Simulation summary

| Crystal | Symmetry | System | Functional | Result |
|---|---|---|---|---|
| hafnium titanium nitride HfTi3N4 | Pm-3m | - | DFT (r2SCAN) | electrical resistivity of a square nanowire 8 nm wide at room temperature (r2SCAN) 25.8 micro-ohm cm |
| GaBeNS | Pca21 | - | DFT (r2SCAN) | V/N 12.7 Å3/atom |
| barium mercury manganese oxide Ba6HgMn4O15 | R32 | temperature: 300 | Boltzmann equation in PET-OMat, on a structure that the potential relaxed and DFT didn't | mean phonon thermal conductivity κ_ph at room temperature from the Peierls-Boltzmann equation with a learned interatomic potential 1.15 W/m·K; lattice thermal conductivity (LTC) along the highest-LTC direction, MLFF-based BTE, 300 K 1.57 W/m·K; lattice contribution to the thermal conductivity at room temperature, minimized over direction (Boltzmann equation, ML interatomic potential) 0.94 W/m·K; max-to-min anisotropy ratio of the phonon thermal conductivity at room temperature from BTE calculations with a machine-learned force field 1.67; average lattice thermal conductivity without isotope scattering at room temperature from the Boltzmann transport equation with a machine-learned interatomic potential 1.15 W/m·K; mean frequency-normalised phonon linewidth at room temperature from MLIP-based Boltzmann transport 5.04 % |
| cesium gadolinium silver sulfide CsGd2AgS4 | Cmcm | U: 5, valence: 3 | r²SCAN+U, with Gd³⁺ and U = 5 eV | energy position of the topmost occupied 4f state from r²SCAN+U -7.6 eV; bottom of the unoccupied 4f states (r2SCAN+U) 4.2 eV |
| LaBaSbTe | R3m | - | hybrid DFT (HSE06) | computed E_gap 0.90 eV |
| LiTaCoGa | F-43m | - | r²SCAN+rVV10 | compression modulus 174 GPa |
| Zn2BF4As | I-42d | - | hybrid DFT (HSE06) | computed E_gap 3.78 eV |
| In4Ge4O13F | F-43m | - | r²SCAN+rVV10 | compression modulus 215 GPa |
| Fe-Rh compound Fe3Rh2 | R-3m | - | DFT (r2SCAN) | V/N 13.1 Å3/atom |
| CrVO2(OH)2 | P21/c | - | hybrid DFT (HSE06) | computed E_gap 2.32 eV |
| Ba2SrC4N2 | P21/c | - | DFT (r2SCAN) | compression modulus 58 GPa |
| Mo2NbTaC2N2 | Pmm2 | - | DFT (r2SCAN) | lowest principal value of ρ_e-ph at room temperature from the r2SCAN functional 17.06 micro-ohm cm |
| Sn8Si4TeSe5S10 | P1 | - | r²SCAN+rVV10 | compression modulus 23 GPa |
| Sn4Si2TeSe2S5 | P1 | (10-1) surface | r²SCAN+rVV10 | surface energy γ 0.20 J/m2 |
| MgAg2GeTe4 | Pc | - | strained cells' stresses (r²SCAN+rVV10) | longitudinal elastic stiffness given to AMSET 61 GPa |
| scandium gallium rhodium oxide ScGa2RhO6 | Cm | - | DFT (r2SCAN) | computed E_gap 1.79 eV |